Simulation summary

When Bi3Sb in Fm-3m, cubic is calculated with PBE+D3 (remark: doubtful: it includes the strain energy of another functional's geometry), the enthalpy of mixing ΔH_mix with respect to pure Im-3m antimony and Im-3m bismuth is 3.171 meV per atom.
When BiSb3 in Fm-3m, cubic is calculated with PBE+D3 (remark: doubtful: it includes the strain energy of another functional's geometry), the enthalpy of mixing ΔH_mix with respect to pure Im-3m antimony and Im-3m bismuth is 4.721 meV per atom.